Simulation summary

Within RS-DDH, Rb2PdCdHgCl8 [Cm, No. 8] is found to have a calculated electronic band gap of 4.59 eV.

Within LDA, intermetallic Sr2Ag [I4/mmm, No. 139] (fixed Ba2Ag cell) is found to have a calculated electronic band gap of 0.00 eV.